Cd2SiS4 (space group I-42m) by r²SCAN -> mean electron mass 0.27 electron masses
FeGeSe2 (space group Pc) by r²SCAN -> mean electron mass 3.12 electron masses